First-principles data

Task: estimate the ωB97M-V/SMD//B3LYP-D4 result for the aqueous Ga–P oxidation reaction between H₂O₂ and the Ga(OH)₂(H₂O)–PH₂ molecular cluster model of GaP (1 further explicit water, etchant at 1 mol/L, multistep oxidation) (remark: this method missed its lab check; probably too high, as this functional overestimates saddles with a long O-O bond; includes the metal's uptake of water; the metal may hold too few waters).
Answer: TS3 Gibbs energy relative to the separated reactants at 25 °C (P-O formation, Ga-P rupture, O-O rupture, H transfer) 101.3 kJ mol⁻¹

Task: estimate the ωB97M-V/C-PCM//B3LYP-D4 result for Si–N bond cleavage by aqueous OH⁻ in the silicon nitride cluster model SiF₃-NHSiH₃ (4 further explicit waters, etchant at 1 mol/L, associative path) (remark: this method missed its lab check; in ωB97M-V/SMD it lies below a neighboring minimum, so is no barrier from that side).
Answer: free energy of the H-transfer transition state TS3 relative to the isolated reactants at 25 °C -26.9 kJ mol⁻¹ and ΔG(TS4) vs. separated reactants (Si–N cleavage, 25 °C) -40.4 kJ mol⁻¹

Task: estimate the ωB97M-V/C-PCM//B3LYP-D4 result for the aqueous-phase reaction of HF with Si(OH)₃-SiF₃ (Si cluster model) that breaks the Si-Si bond (3 further explicit waters, etchant at 1 mol/L, associative path) (remark: this method missed its lab check; in ωB97M-V/SMD it lies below a neighboring minimum, so is no barrier from that side).
Answer: free energy of the H-transfer transition state TS3 relative to the isolated reactants at 25 °C -0.3 kJ mol⁻¹

Task: estimate the LC-ωPBE-D3(BJ)/SMD//B3LYP-D4 result for the aqueous cleavage of the Ga-O bond of [Ga(OH)3-OSi(OH)3]⁻ (a cluster model of a silicate of Ga) by HF2⁻ (3 further explicit waters, etchant at 1 mol/L, a path on which the metal first binds the new group) (remark: this method missed its lab check; continuum solvation is poor at so high a charge; includes the metal's uptake of water; the metal may hold too few waters; forms with a further bridge, which can be much lower, were left out).
Answer: G_rel of the 3rd TS (Ga-O bond-breaking step, T = 25 °C, zero at isolated reactants) 36.5 kJ mol⁻¹

Q: What does PBE0-D3(BJ)/SMD//B3LYP-D4 give for the cleavage of the Si–Ge bond by aqueous HF₂⁻ in the SiF₃-Ge(GeH₃)₃ cluster model of SiGe (3 further explicit waters, etchant at 1 mol/L, associative path) (remark: this method missed its lab check; the vibrations don't confirm a saddle)?
A: The G_rel of the 3rd TS (Si-Ge bond-breaking step, T = 25 °C, zero at isolated reactants) is 11.3 kJ mol⁻¹.

Task: estimate the r2SCAN-D4/SMD//B3LYP-D4 result for the aqueous oxidation of the Ge-Si bond of Ge(OH)3-SiH3 (a cluster model of SiGe) by H2O2 with HF (3 further explicit waters, etchant at 1 mol/L, its parts already together, multistep oxidation) (remark: this method missed its lab check; in ωB97M-V/SMD it lies below a neighboring minimum, so is no barrier from that side).
Answer: Gibbs free energy change at 25 °C from the separated reactants to the third transition state (2 H transfers) -2.8 kJ mol⁻¹

Task: estimate the PBE0-D3(BJ)/SMD//B3LYP-D4 result for the aqueous cleavage of the B-O bond of B(OH)2-OSi(OH)3 (a cluster model of borosilicate glass) by water (2 further explicit waters, in pure water, associative path) (remark: this method missed its lab check; in ωB97M-V/SMD it lies below a neighboring minimum, so is no barrier from that side).
Answer: free energy of the H-transfer transition state TS3 relative to the isolated reactants at 25 °C 55.9 kJ mol⁻¹ and Gibbs free energy of TS4 (B–O cleavage and H transfer) relative to the separated reactants at 25 °C 56.4 kJ mol⁻¹

Task: estimate the ωB97M-V/SMD//B3LYP-D4 result for Si–O bond cleavage in SiF₃-OSiH₃ (a cluster model of SiO₂) by H₃PO₄ together with H₃O⁺ in aqueous solution (3 further explicit waters, etchant at 1 mol/L, its parts already together, associative path) (remark: this method missed its lab check; no saddle was found, so a constrained structure stands in for it).
Answer: G_rel of the 3rd TS (Si-O bond-breaking step, T = 25 °C, zero at isolated reactants) 60.8 kJ mol⁻¹

Q: What does PBE0-D3(BJ)/SMD//B3LYP-D4 give for HF-induced splitting of SiH₂(GeH₃)-GeH₃ (SiGe model cluster) at its Si–Ge bond under aqueous conditions (6 further explicit waters, etchant at 1 mol/L, associative path) (remark: this method missed its lab check; in ωB97M-V/SMD it lies below a neighboring minimum, so is no barrier from that side)?
A: The free energy of the H-transfer transition state TS3 relative to the isolated reactants at 25 °C is 93.9 kJ mol⁻¹.

Q: What does LC-ωPBE-D3(BJ)/SMD//B3LYP-D4 give for Si(OH)₂F-OH(aq) hydrolysis via Si–O scission (3 further explicit waters, in pure water, associative path) (remark: this method missed its lab check; in ωB97M-V/SMD it lies below a neighboring minimum, so is no barrier from that side)?
A: The free energy of the H-transfer transition state TS3 relative to the isolated reactants at 25 °C is 40.4 kJ mol⁻¹.

Task: estimate the r2SCAN-D4/SMD//B3LYP-D4 result for Si–O bond rupture in SiF₃-OH on reaction with H₃PO₄ in aqueous medium (3 further explicit waters, etchant at 1 mol/L, associative path) (remark: this method missed its lab check; no saddle was found, so a constrained structure stands in for it).
Answer: G_rel of the 3rd TS (Si-O bond-breaking step, T = 25 °C, zero at isolated reactants) 35.6 kJ mol⁻¹

Q: What does ωB97M-V/SMD//B3LYP-D4 give for the aqueous cleavage of the Si-As bond of SiH2(OH)-AsH2 (a cluster model of arsenic-doped silicon) by acid hydrolysis with H3O⁺ (3 further explicit waters, etchant at 1 mol/L, associative path) (remark: this method missed its lab check; the vibrations don't confirm a saddle; probably too high, as the hydronium must stay beside the bond)?
A: The ΔG(TS3, Si–As cleavage + H transfer) vs. separated reactants at 25 °C is 45.0 kJ mol⁻¹.

Q: What does ωB97M-V/C-PCM//B3LYP-D4 give for the aqueous cleavage of the Ta-N bond of TaO(OH)2-NHTaO(OH)2 (a cluster model of the oxidised surface of a nitride of Ta) by H3PO4 (3 further explicit waters, etchant at 1 mol/L, a path on which the metal first binds the new group) (remark: this method missed its lab check; no saddle was found, so a constrained structure stands in for it; includes the metal's uptake of water; the metal may hold too few waters; forms with a further bridge, which can be much lower, were left out)?
A: The G_rel of the 3rd TS (Ta-N bond-breaking step, T = 25 °C, zero at isolated reactants) is -143.6 kJ mol⁻¹.

Q: What does r2SCAN-D4/SMD//B3LYP-D4 give for Si–N bond cleavage by aqueous HF₂⁻ in the silicon nitride cluster model Si(NHSiH₃)(OH)₂-NHSiH₃ (3 further explicit waters, etchant at 1 mol/L, associative path) (remark: this method missed its lab check)?
A: The G_rel of the 3rd TS (Si-N bond-breaking step, T = 25 °C, zero at isolated reactants) is 1.0 kJ mol⁻¹.

Task: estimate the LC-ωPBE-D3(BJ)/SMD//B3LYP-D4 result for the aqueous cleavage of the Si-N bond of Si(NH2)3-NHSiH3 (a cluster model of silicon nitride) by HF with H3PO4 (3 further explicit waters, etchant at 1 mol/L, its parts already together, associative path) (remark: this method missed its lab check).
Answer: ΔG(TS3) vs. separated reactants (Si–O formation, H transfer, 25 °C) -50.5 kJ mol⁻¹, Gibbs energy of the third reaction intermediate (adduct) minus the summed Gibbs energies of the individual reactants at 25 °C -134.6 kJ mol⁻¹ and ΔG‡ of TS4 (H transfer) measured from the separated reactants at 25 °C -124.0 kJ mol⁻¹

Q: What does r2SCAN-D4/SMD//B3LYP-D4 give for H₃PO₄-induced splitting of Ti(OH)₂F-OTi(OH)₃ (TiO₂ model cluster) at its Ti–O bond under aqueous conditions (3 further explicit waters, etchant at 1 mol/L, a path on which the metal first binds the new group) (remark: this method missed its lab check; the vibrations don't confirm a saddle; includes the metal's uptake of water; the metal may hold too few waters; forms with a further bridge, which can be much lower, were left out)?
A: The G_rel of the 3rd TS (Ti-O bond-breaking step, T = 25 °C, zero at isolated reactants) is -11.4 kJ mol⁻¹.